Compound; Symmetry; Theory; Result
Sr2AgGa3Ge4; P-4m2, no. 115; r²SCAN; "main component Vzz of the EFG tensor at Sr -1.03 ×10²¹ V/m²; EFG asymmetry parameter η at the Sr site 0.13; Sr quadrupolar coupling magnitude 7.58 MHz; highest ν_NQR(Sr) 1.26 MHz; main component Vzz of the EFG tensor at Ag -2.88 ×10²¹ V/m²; EFG asymmetry parameter η at the Ag site 0.00"
C7H7N3O6; P-1; r2SCAN+rVV10; formation energy from the elements -0.47 eV atom⁻¹
ScUS3; Cmcm, no. 63; r²SCAN; "electron effective mass along a 0.91 m_0; effective mass of electrons along the crystallographic c axis 6.3 m_0; electron effective mass along the b axis 15 m_0"
C13H13NO; P-1, no. 2; r2SCAN+rVV10 shifted to the HSE06 gap; "direct-transition absorption onset at α = 1 × 10⁴ cm⁻¹ 4.61 eV; theoretical absorption edge offset above Eg 0.10 eV; direct-transition absorption onset at α = 10 × 10⁴ cm⁻¹ 4.72 eV; optical absorption coefficient for vertical transitions at a wavelength of 589 nm 0.00 per μm; η_max of an ideal 0.5 μm thick solar cell (direct transitions only) 0.0 %"